Calculated properties

Ba3Ti2S7 in Cmmm
functional: r2SCAN+rVV10
energy separation between the two highest valence bands: 0.00 eV

RbPt2O3 in R-3m
functional: r²SCAN
energy separation between the two highest valence bands: 0.00 eV